Calculated properties

Compound & System & Theory & Remark & Result \\
\hline
a-In-Zn-O (cation ratio In:Zn = 2:1) & O atom (neighbours In at 2.04 Å (which has 4 O), In at 2.11 Å (5 O), In at 2.30 Å (5 O), In at 2.35 Å (6 O); 2.62 Å from the defect) at an O vacancy holding one H (charge +1; as H on metal; the missing O was bonded to 3 In and 1 Zn; nearest metals In at 1.9 Å, In at 2.3 Å, In at 2.3 Å, Zn at 2.7 Å and In at 3.3 Å) & r2SCAN & such values missed their lab check; a learned potential made the glass & ¹⁷O C_Q -1.80 MHz; electric-field-gradient (EFG) asymmetry η 0.71 \\
a-In-Ga-O (cation ratio In:Ga = 1:5) & O atom (bonded to 3 Ga; 3.25 Å from the defect) at an O vacancy holding one H (charge -1; as H on metal; the missing O was bonded to 3 Ga; nearest metals Ga at 1.4 Å, Ga at 1.9 Å, Ga at 2.0 Å, Ga at 3.2 Å and Ga at 3.5 Å) & LAK on r2SCAN geometries & such values missed their lab check; a learned potential made the glass; metals trap two of the electrons, and in HSE06 such forms are almost never as stable as charge +1; the sign means little, as η is near 1 & ¹⁷O C_Q -2.35 MHz \\
amorphous In-Ga-Zn-O (In:Ga:Zn = 2:3:1) & O atom (bonded to 2 In and 2 Ga; 3.05 Å from the defect) at an O vacancy with one H 2.9 Å away (charge -1; as H on metal; the missing O was bonded to 2 In and 2 Ga; the metals nearest to the vacant site are Zn at 0.9 Å, In at 2.2 Å, In at 2.4 Å, Ga at 2.6 Å and Zn at 3.4 Å) & r2SCAN & such values missed their lab check; a learned potential made the glass; metals trap two of the electrons, and in HSE06 such forms are almost never as stable as charge +1 & ¹⁷O C_Q 3.09 MHz; electric-field-gradient (EFG) asymmetry η 0.40 \\
amorphous Ga-Zn oxide (Ga:Zn = 5:1) & O atom (of a hydroxyl; neighbours Ga at 2.01 Å (which has 5 O), Ga at 2.11 Å (5 O), Zn at 2.19 Å (4 O); H at 0.967 Å; 0.97 Å from the defect) at interstitial H (charge -1; as a hydroxyl; nearest metals Ga at 2.5 Å, Zn at 2.6 Å, Ga at 2.7 Å, Zn at 2.8 Å and Ga at 3.0 Å) & LAK on r2SCAN geometries & such values missed their lab check; a learned potential made the glass; metals trap two of the electrons & ¹⁷O C_Q -6.64 MHz; electric-field-gradient (EFG) asymmetry η 0.28 \\